{"compound": "CH8AsN3O4", "space_group": "P21/c", "system": "at 4 GPa", "method": "HSE06+D3", "calculated energy band gap [eV]": 5.72}